amorphous InGaZnO4 of low density (5.53 g/cm³), In atom (bonded to 6 O at 2.07 to 2.49 Å), defect-free, quenched sample 2 by HSE06 on r²SCAN geometries (remark: such values missed their lab check, which had only other elements; a learned potential made the glass) => ¹¹⁵In NMR quadrupolar coupling parameter C_Q -213 MHz
initially bare rutile-phase TiO2(110) with O replaced by F (2 F per O) at an areal density of 3.5 O nm⁻², 1.15 nm² slab cell by r²SCAN+rVV10 (remark: sensitive to the slab's thickness) => Bader charge state (average net charge) of newly added F attached to 2 Ti -0.70 e, mean length of the F-Ti bonds formed by added F with Ti coordination number 2 1.980 Å
CH3CH(CH3)CH(CH3)CH3 surface species on a RuAl(100) slab with aluminum termination by optB88-vdW//rev-vdW-DF2 (remark: the same calculation in rev-vdW-DF2 missed its lab check) => adsorption energy, with more negative values meaning stronger binding -0.61 eV, ΔE_form (ref. CH4(g) and H2(g)) 2.56 eV
gas-phase reaction GaH2(NH2) → GaH(NH2) + H by ωB97M(2)//PBE0-D3(BJ) (remark: not checked against measurements) => bond dissociation enthalpy at 298 K 344.7 kJ mol⁻¹
O* on Ru(0001) with 15.7 pre-adsorbed Si* per nm², slab cell with a surface area of 1.02 nm² by rev-vdW-DF2 (remark: this method missed its lab check on clean surfaces; the layer is metastable) => ΔE_form (ref. H2O(g) and H2(g)) -0.60 eV, change in adsorption energy relative to the clean surface (positive = weaker binding) 0.03 eV
dried amorphous SiO2, with strained, exposed Si and 1.4 free OH per nm², reaction [C6H5N]H* + HfCl4 → [C6H5N]HfCl3* + HCl at a full inhibitor layer of aniline (bound by aniline → C6H6N* + H*; 1.4 per nm²), less one molecule per cell,, 1.45 nm² cell, gas at 10 Pa by transition-state theory on HSE06-D3(BJ)//r²SCAN+rVV10 (remark: not checked against measurements; an unconfirmed saddle; one patch of a glass that a learned potential made; the slab has a lower form; with estimated vibrations) => log10 of the site-normalized net reaction rate in s⁻¹ at 150 °C, with competing channels neglected -9.3, log10 of the site-normalized net reaction rate in s⁻¹ at 250 °C, with competing channels neglected -5.1, log10 of the site-normalized net reaction rate in s⁻¹ at 350 °C, with competing channels neglected -3.9
gas-phase ion-pair formation e⁻ + ZrCl4(py) → ZrCl4⁻ + pyridine⁺ + e⁻, py: pyridine by r²SCAN-D4//ωB97X-D3(BJ) (remark: not checked against measurements) => thermodynamic threshold energy at 0 K 8.24 eV
Ir (iridium) [#225], [11-2]-oriented open step edge on the (111) face, one atomic layer in height, derived from (354) without reconstruction, steps separated by terraces of width 10.8 Å by RPBE on rescaled PBEsol geometries (remark: the same calculation in r2SCAN+rVV10 missed its lab check) => step energy per repeat unit along the edge 1154 meV, step energy per unit length 242.3 meV/Å
gaseous InHMeCl, name: chlorohydrido(methyl)indium by ωB97M-V//ωB97X-D3(BJ) => rms radius of the anion orbital holding the extra electron after geometry relaxation 2.1 Å
Lu5Au2Te2 [#64], crystal structure from r²SCAN, cell edges b, c, a in order of increasing length by r²SCAN + Boltzmann transport with a constant mean free path (remark: this method missed its lab check; without dispersion, so weakly bound layers or chains may lie too far apart; so anisotropic that a polycrystal's value can lie far from the mean) => ordinary R_H at 295 K (H ∥ a, low-field limit, negative if electron-like) 5.53 ×10⁻¹⁰ m³/C, ordinary R_H at 295 K (H ∥ b, low-field limit, negative if electron-like) -8.09 ×10⁻¹⁰ m³/C, weak-field ordinary Hall constant at 295 K for a c-axis field (positive if hole-like) 10.8 ×10⁻¹⁰ m³/C, direction-averaged ordinary low-field Hall coefficient R_H at 295 K (negative for electrons) 2.74 ×10⁻¹⁰ m³/C
Cu on the Si site at the (114)[1-10] symmetric tilt grain boundary in C11b WSi2, solute on the Si site 1.7 Å away from the interface plane, boundary area of 0.82 nm² per solute atom by DFT-r2SCAN (remark: not checked against measurements) => segregation energy from substitutional solution in the WSi2 bulk (negative when the solute is bound) -0.86 eV
Al7BN8 [#8], Sn atom occupying a B lattice site, chemically ordered alloy by DFT-HSE06 (remark: the host's gap may be too narrow; this method missed its lab check) => transition level (+1/−1) above E_v 3.76 eV, transition level (+1/−1) below E_c 1.29 eV
gas-phase dissociation nBuNH2 → nBu + NH2, parent molecule: butylamine by PBE0-D3(BJ)//ωB97X-D3(BJ) (remark: not checked against measurements) => bond dissociation energy at 0 K 3.50 eV
a-In–Ga–Zn–O with cation ratio In:Ga:Zn = 4:2:3, O atom (bonded to 2 In and 2 Zn; 3.24 Å from the defect) at an O vacancy holding one H (charge -1; as H on metal; the missing O was bonded to 2 In and 2 Zn; nearest metals In at 2.1 Å, Zn at 2.2 Å, Zn at 2.3 Å, In at 2.4 Å and In at 2.8 Å) by DFT-r2SCAN (remark: such values missed their lab check; a learned potential made the glass; it may ionize in a larger cell; metals trap two of the electrons, and in HSE06 such forms are almost never as stable as charge +1) => ¹⁷O QCC (C_Q) -1.48 MHz, EFG asymmetry parameter η 0.07
amorphous-phase Ga2O3, O atom (bonded to 3 Ga; 2.66 Å from the defect) at interstitial H (charge -1; as a hydroxyl; nearest metals Ga at 2.4 Å, Ga at 2.4 Å, Ga at 2.5 Å, Ga at 2.8 Å and Ga at 3.2 Å) by DFT-r2SCAN (remark: not checked against measurements; a learned potential made the glass; metals trap two of the electrons, and in HSE06 such forms are almost never as stable as charge +1; includes a lasting rearrangement of the glass; without the cell's charged background, about 0.2 eV higher per unit of positive charge; with the core hole its sign may differ) => O 1s binding energy shift in the initial-state approximation, relative to the O mean in the pristine film 0.35 eV, initial-state contribution to the O 1s binding energy shift, referenced to the same atom with no defect present 0.10 eV
bare W(110), reaction Hf(MeCp)2Me(OMe) → Hf(MeCp)2(OMe)* + Me* (Hf(MeCp)2Me(OMe) = methoxo(methyl)bis(methylcyclopentadienyl)hafnium) at a full inhibitor layer of (dimethylamino)trimethylsilane (bound by SiMe3(NMe2) → SiC5H14N* + ½ H2; 2.0 per nm²), 1.48 nm² cell, gas at 10 Pa by transition-state theory on rev-vdW-DF2//r²SCAN+rVV10 (remark: not checked against measurements; a product has no bond to the surface, and might desorb; an unconfirmed saddle; the inhibitors move aside, over an unknown barrier; with estimated vibrations) => log10 of the site-normalized net reaction rate in s⁻¹ at 150 °C, with competing channels neglected -20.4, log10 of the site-normalized net reaction rate in s⁻¹ at 250 °C, with competing channels neglected -17.5, log10 of the site-normalized net reaction rate in s⁻¹ at 350 °C, with competing channels neglected -16.6
wurtzite Al0.83Sc0.17N doped with 12.5% Lu on the cation sites, σ = 0, monodomain, single SQS configuration, Al34Sc8Lu6N48 by r²SCAN+rVV10 (remark: this method missed its lab check) => piezoelectric charge coefficient (d33) 17.6 pm/V, piezoelectric charge coefficient (d31) -6.7 pm/V, piezoelectric charge coefficient (d15) -2.6 pm/V, piezoelectric strain coefficient d33,f of a laterally clamped film, along c 10.04 pm/V
Mo(NH)I2(ads) on β-Mo2N(001) (Mo/N-term.) by r²SCAN+rVV10//rev-vdW-DF2 (remark: the same calculation in rev-vdW-DF2 missed its lab check; the program warned about an electronic state; some starts fell apart, so it may be short-lived) => formation energy (reference phases: Mo(s), HI(g), NH3(g), H2(g)) -4.39 eV
CH3C(CH3)O* → CH3CCH3* + O* on N/Ti-terminated TiN(100) by RPBE//rev-vdW-DF2 => intrinsic activation energy of the surface step, from the adsorbed reactant 0.70 eV, apparent activation energy relative to the gas-phase reactant 0.72 eV
gas-phase dissociative ionization e⁻ + n-C6H14 → CH3CHCH2CH2CH2CH3 + H⁺ + 2 e⁻, parent molecule: hexane by B2GP-PLYP-D3(BJ)//ωB97X-D3(BJ) (remark: this method's mean absolute error is over its lab check's limit) => thermodynamic threshold energy at 0 K 17.66 eV
zinc blende aluminum arsenide [#216], H atom occupying an As lattice site, neutral charge state, relaxed off-site H, interstitial-vacancy-like configuration by r²SCAN + T-matrix and Boltzmann transport (remark: this method missed its lab check) => phononic thermal conductivity at 300 K with 1 × 10¹⁷ defects per cubic centimeter 99.9 W m-1 K-1, k_L (300 K, defect conc. 1e18 cm⁻³) 94.8 W m-1 K-1, κ_L at 300 K with 1 × 10¹⁹ defects/cm³ 67.6 W m-1 K-1, phononic thermal conductivity at 300 K with 1 × 10²⁰ defects per cubic centimeter 27.3 W m-1 K-1, κ_lat(300 K) at a defect concentration of 1×10²¹ cm⁻³ 9.03 W m-1 K-1
MgCu2 [#227], r²SCAN geometry by LAK => Fermi velocity averaged over the Fermi surface 9.65 ×10⁵ m/s
formation of Ta(NH)Cl2* and CH4* from Ta(CH3)(NH)Cl2* and H* on the nitrogen-terminated (10-11) facet of ε-TaN by rev-vdW-DF2 (remark: this method missed its lab check; the barrier may be far too high, as the path may not begin at the reactant's lowest pose) => ΔE‡ from the separately adsorbed reactants 1.47 eV
H3SiO4⁻ binding to [La(H2O)9]³⁺ in water to give [La(H3SiO4)(H2O)7]²⁺ with release of 2 H2O, ligand, in any protonation state: silicate by ωB97M-V/SMD//B3LYP-D4 with no outer waters (remark: this method missed its lab check; the method's mean absolute error on like measurements is 8.1 log units) => common logarithm of the equilibrium binding constant at 25 °C 8.6, ΔG° of reaction at 25 °C -49.3 kJ mol⁻¹